- IrFe (Cm): DFT-r2SCAN bulk modulus K 236 GPa
- Nb₂Ti₂BaO₆ (P4/mmm): r2SCAN+U bulk modulus K 195 GPa
- C₁₀H₁₁MnO₃ (P2₁/m): r2SCAN+rVV10 bulk modulus K 12 GPa
- Hf2GaBi3 (P-4m2): DFT-r2SCAN bulk modulus K 86 GPa